First-principles data

substrate-free ZrO2 film 6 cation layers thick, cut parallel to the (-111) plane of the monoclinic P21/c crystal, with 2 H2O taken up on each face, doped with 1 Si for Zr per 44 Å² cell, dopants in the middle layers by one-shot HSE06 on r²SCAN+rVV10 orbitals and geometries (remark: not checked against measurements) => silicon doping energy ΔE for film + SiO2 (α-cristobalite) → doped film + ZrO2 (monoclinic) 2.218 eV per Si
a free-standing (111) film of 6 cation layers cut from polar orthorhombic (Pca21) HfO2, polar axis c, 1×2 cell, with 2 × (OH⁻ added on the positive face and H⁺ added on the negative face), doped with 1 Si for Hf per 90 Å² cell, dopants in the middle layers by LDA on r²SCAN+rVV10 geometries (remark: not checked against measurements) => silicon doping energy ΔE for film + SiO2 (α-cristobalite) → doped film + HfO2 (monoclinic) 1.768 eV per Si